r2SCAN meta-GGA run on ZrScN2 (P4/mmm), (001) face, ZrN-terminated, with ScN beneath finished: E_vac − EF = 1.84 eV
r2SCAN meta-GGA run on Sc2TaRu3 (Cmmm), (110) surface, ending in half a plane of Sc over Ru and Sc finished: E_vac − EF = 3.52 eV
r2SCAN meta-GGA run on V5Ge (Cmmm), (001) face, V2Ge-terminated, with 3 V beneath finished: E_vac − EF = 3.81 eV
r2SCAN meta-GGA run on Ba2MgIn7 (P-4m2), (001) surface, ending in half a plane of Ba over In finished: E_vac − EF = 2.45 eV